## bare amorphous HfO<sub>2</sub> substrate, tricarbonyl(trimethylenemethane)ruthenium adsorbed on a full inhibitor layer of aniline (bound by aniline → C6H6N* + H*; 1.7 per nm²), 1.19 nm² cell, gas at 10 Pa
transition-state theory on ωB97M-V//r²SCAN+rVV10 results
remark: not checked against measurements; one patch of a glass that a learned potential made; with estimated vibrations
log10 of the equilibrium site occupancy (fraction of sites) by the intact molecule at 250 °C, neglecting reactions: -6.4